First-principles data

LaNiBN (P4/nmm) was studied in r²SCAN, where its density of states within about 0.2 eV of the Fermi level equals 0.432 states/eV per atom.
Within PBEsol, CuAl3 (R-3m) (+0.5% biaxial strain in the (11-20) plane) is found to have a density of states within about 0.2 eV of the Fermi level of 0.358 states/eV per atom, an energy relative to the unstrained cell of 0.306 meV/atom and a mean in-plane stress, positive in tension of 0.741 GPa.
Within LDA, tetragonal TaNbCo₆ (P4/mmm, tetragonal) ((100) biaxial strain, ε = +2.4%) is found to have a density of states within about 0.2 eV of the Fermi level of 1.086 states/eV per atom, an energy relative to the unstrained cell of 16.74 meV/atom and a mean in-plane stress, positive in tension of 8.904 GPa.
tetragonal CsWN₂F (P4/mmm, tetragonal) was studied in r²SCAN, where its density of states within about 0.2 eV of the Fermi level equals 0.372 states/eV per atom.
trigonal MoRu₂Ir₂Al₄ (P3m1, trigonal) was studied in PBEsol, where its density of states within about 0.2 eV of the Fermi level equals 0.745 states/eV per atom.
rhombohedral CaAg₄Cd₂Sn (R3̄m, rhombohedral) was studied in PBE, where its density of states within about 0.2 eV of the Fermi level equals 0.371 states/eV per atom.
hexagonal PbZnBiCl (P6̄m2, hexagonal) ((0001) biaxial strain, ε = +1%) was studied in rev-vdW-DF2, where its density of states within about 0.2 eV of the Fermi level equals 0.274 states/eV per atom and its mean in-plane stress, positive in tension equals 0.778 GPa.
B2 ruthenium monoaluminide (pressure: 2 GPa) was studied in LDA, where its density of states within about 0.2 eV of the Fermi level equals 0.758 states/eV per atom and its mean Fermi velocity equals 5.776 10⁵ m/s.
orthorhombic Ni₃Cd₃AlAs (Pmm2, orthorhombic) (pressure: 5 GPa) was studied in PBE, where its density of states within about 0.2 eV of the Fermi level equals 0.382 states/eV per atom.
Within LDA, hexagonal TaTiS₂Se₂ (P6̄m2, hexagonal) is found to have a density of states within about 0.2 eV of the Fermi level of 0.511 states/eV per atom.
monoclinic HfCoIr₂Si₄ (Pm, monoclinic) ((001) biaxial strain, ε = -1.5%) was studied in PBEsol, where its density of states within about 0.2 eV of the Fermi level equals 0.372 states/eV per atom, its energy relative to the unstrained cell equals 6.869 meV/atom and its mean in-plane stress, positive in tension equals -5.252 GPa.
Within PBE, MgSc2C2 (P-3m1) is found to have a density of states within about 0.2 eV of the Fermi level of 0.058 states/eV per atom.
Within WC, monoclinic Ni₂InSb (P2₁, monoclinic) (pressure: 12 GPa) is found to have a density of states within about 0.2 eV of the Fermi level of 0.407 states/eV per atom.
tetragonal In₃La (P4/mmm, tetragonal) (in the Li₃La lattice) was studied in r²SCAN (remark: doubtful), where its density of states within about 0.2 eV of the Fermi level equals 0.647 states/eV per atom and its mean Fermi velocity equals 5.509 10⁵ m/s.
Within LDA (VWN), trigonal NbSiC₂ (P3m1, trigonal) is found to have a density of states within about 0.2 eV of the Fermi level of 0.598 states/eV per atom and a mean Fermi velocity of 3.000 10⁵ m/s.
Within PBEsol, a 2D form of MnOBr is found to have a density of states within about 0.2 eV of the Fermi level of 0.360 states/eV per atom, a spin polarisation near the Fermi level of 99.38 % and a largest spin moment on one atom of 3.703 μB.
Within LDA, tetragonal SnCd₃Se₂Te₂ (P4mm, tetragonal) ((001) biaxial strain, ε = +2%) is found to have a density of states within about 0.2 eV of the Fermi level of 0.245 states/eV per atom, an energy relative to the unstrained cell of 7.463 meV/atom and a mean in-plane stress, positive in tension of 2.416 GPa.
Within PBE, hcp Mg (P63/mmc) is found to have a density of states within about 0.2 eV of the Fermi level of 0.432 states/eV per atom, a Drude plasma energy (mean over directions) of 7.770 eV, a Drude plasma energy (in the basal plane) of 7.588 eV, a Drude plasma energy (along c) of 8.121 eV, a resistivity times mean free path, ρλ (mean over directions) of 9.368 10⁻¹⁶ Ω m² and a resistivity times mean free path, ρλ (in the basal plane) of 9.662 10⁻¹⁶ Ω m².
Cu (copper) was studied in LDA, where its density of states within about 0.2 eV of the Fermi level equals 0.297 states/eV per atom and its mean Fermi velocity equals 10.96 10⁵ m/s.
Within vdW-DF, Nb4CN3 (Cmmm) (+4.5% shear strain between [001] and [100]) is found to have a density of states within about 0.2 eV of the Fermi level of 0.437 states/eV per atom, an energy relative to the unstrained cell of 13.82 meV/atom and a shear stress of 8.619 GPa.
Ti3SeS2 (P-6m2) (+1% uniaxial strain along [0001]) was studied in PBE (remark: doubtful), where its density of states within about 0.2 eV of the Fermi level equals 0.217 states/eV per atom.
Within LDA, hexagonal Nb₄VC₂N₃ (P6̄m2, hexagonal) (uniaxial strain ∥ [112̄0]: -2.25%) is found to have a density of states within about 0.2 eV of the Fermi level of 0.481 states/eV per atom.
PtCuAl2 (P21) (+2.4% shear strain between [100] and [010]) was studied in PBEsol, where its density of states within about 0.2 eV of the Fermi level equals 0.256 states/eV per atom, its energy relative to the unstrained cell equals 0.697 meV/atom and its shear stress equals 0.770 GPa.
Within PBE, orthorhombic PtNi₅Si₃ (Amm2, orthorhombic) ((001) biaxial strain, ε = +2.4%) is found to have a density of states within about 0.2 eV of the Fermi level of 0.261 states/eV per atom.
Within PBE, rhombohedral Ge₅SiC₂ (R3m, rhombohedral) (ε_biax = +2% in the (0001) plane, all other strains zero) (remark: doubtful) is found to have a density of states within about 0.2 eV of the Fermi level of 0.059 states/eV per atom.
Within LAK, Ti3PtSi4 (Pm) is found to have a density of states within about 0.2 eV of the Fermi level of 0.550 states/eV per atom.
Within PBE, rock-salt niobium(III) nitride is found to have a density of states within about 0.2 eV of the Fermi level of 0.457 states/eV per atom and a mean Fermi velocity of 8.642 10⁵ m/s.
hexagonal TiAl (titanium monoaluminide) (P6̄m2, hexagonal) ((112̄0) biaxial strain, ε = +1.6%) was studied in PBEsol, where its density of states within about 0.2 eV of the Fermi level equals 1.215 states/eV per atom, its mean Fermi velocity equals 2.959 10⁵ m/s, its energy relative to the unstrained cell equals 2.971 meV/atom and its mean in-plane stress, positive in tension equals 2.393 GPa.
Within PBE, cubic Nb₆BiSb (Pm3̄, cubic) ((001) biaxial strain, ε = -1.5%) (remark: doubtful) is found to have a density of states within about 0.2 eV of the Fermi level of 0.422 states/eV per atom.
Within PBE, Ti3Hf2C2N3 (I4/mmm) (+2.4% biaxial strain in the (001) plane) is found to have a density of states within about 0.2 eV of the Fermi level of 0.375 states/eV per atom, an energy relative to the unstrained cell of 19.89 meV/atom and a mean in-plane stress, positive in tension of 11.83 GPa.
Within PBE, orthorhombic MnPtCo₂Ni₄ (Pmm2, orthorhombic) is found to have a density of states within about 0.2 eV of the Fermi level of 1.469 states/eV per atom, a spin polarisation near the Fermi level of -19.00 % and a largest spin moment on one atom of 2.637 μB.
Within r²SCAN, cubic CuCd (Fd3̄m, cubic) is found to have a density of states within about 0.2 eV of the Fermi level of 0.252 states/eV per atom and a mean Fermi velocity of 14.15 10⁵ m/s.